formula & symmetry & system & method & ⁶⁹Ga nuclear quadrupole coupling eQV_zz/h [MHz] & N↑ − N↓ in the atom's Voronoi cell [electrons] \\
\hline
beta-Ga2O3 & C2/m & Li on Ga's site, charge 0, spin 1, on the Ga site with 4 O at a mean 1.84 Å, about C1 symmetry, nucleus: Ga with 6 O at 1.93 to 2.06 Å, 2.02 Å from the atom with the most spin, mean of 2 alike & DD-PBE0 on HSE06 geometries & 13.8 & -0.007 \\
Ga1 N1 & - & complex of a Mn substitutional on Ga and a S substitutional on N, charge 0, spin 5/2, about Cs symmetry, nucleus: Ga with 4 N at 1.91 to 1.96 Å, 3.22 Å from the atom with the most spin, mean of 2 alike & r2SCAN on HSE06 geometries & -9.31 & 0.009 \\